Calculated properties

monoclinic Nb3 O8 V1 [C2/m] by r²SCAN (remark: doubtful: two programs disagree under PBEsol) -> formation energy per atom -2.71 eV atom⁻¹